Compound & Case & Functional & Remark & Result \\
\hline
Si0.5Ge0.5(100)-(2×1), with one Cl on each dimer atom & etch step (*Si)2GeCl2 + Cl2(g) → (*Si)GeCl3 + *SiCl (Cl2 breaking the Ge-Si back bond; once the site has reacted with 1 Cl2), at a site where one Ge atom starts bonded to Cl at 2.14, Cl at 2.24, Si at 2.37, Si at 2.46 Å, 1.22 nm² cell & r2SCAN+rVV10 & includes the strain of a crowded layer; one random arrangement of the alloy & d(Ge–Cl) of the new bond in the product 2.17 angstrom; d(Si–Cl) of the new bond in the product 2.10 angstrom \\
germanium (100)-(2×1) with a single chlorine on each dimer atom & etch step (*Ge)2(*GeCl)GeCl + Cl(g) → (*Ge)2GeCl2 + *GeCl• (Cl• breaking the Ge-Ge dimer bond), 1.28 nm² cell & r2SCAN+rVV10 & - & d(Ge–Cl) of the new bond in the product 2.19 angstrom \\